Calculations on Zr3Si5 on silicon doped at 2.5 × 10²⁰ cm⁻³ with gallium occupying 1/3 of the sites in plane 1 with PBEsol interface lineup with HSE06 bulk band edges including spin-orbit coupling yield an n-type SBH of 0.342 eV.
Calculations on Si: silicon with 3 B added and 4 Si removed, in charge state −1, structure 51e3ad with PBEsol yield an E_rel (start = 0) of -0.28 eV.
With r²SCAN, we obtain for the (001) surface of BaHf2Pd2 in I4/mmm (another cut) a surface energy γ of 1.15 J m⁻².
With GGA-PBEsol, we obtain for the AlInAs2-on-GaInAs2 stack (GaInAs2 strain +0.5%, cation-first sequence) a magnitude of the barrier strain of 0.372 %.